Q: What does r2SCAN+rVV10//rev-vdW-DF2 give for TaF4 adsorbed on the N termination of epsilon-TaN(10-11) (remark: the same calculation in rev-vdW-DF2 missed its lab check on binding energies)?
A: The free energy of adsorption with harmonic vibrational contributions at 200 °C and 10 Pa is -3.42 eV, the free energy of adsorption with harmonic vibrational contributions at 300 °C and 10 Pa is -3.12 eV and the free energy of adsorption with harmonic vibrational contributions at 400 °C and 10 Pa is -2.83 eV.

Task: estimate the PBEsol on r2SCAN geometries result for interstitial O (1.8 Å into the monoclinic ZrO2(010) from the electrode's outer plane; nearest its centre are O at 0.0 Å, Ti at 1.8 Å and Zr at 2.0 Å) in a stack of monoclinic ZrO2(010) between TiN(001) electrodes with 5.5 more O per nm² (remark: atoms' shifts narrowly missed their lab check; one small model of the interface; includes a wider rearrangement of the stack).
Answer: initial-state O 1s binding energy shift due to the defect, for a single atom 3.3 Å from the defect centre -0.12 eV, initial-state O 1s binding energy shift due to the defect, for a single atom 3.4 Å from the defect centre 0.24 eV and initial-state Ti 2p binding energy shift due to the defect, for a single atom 3.4 Å from the defect centre -0.12 eV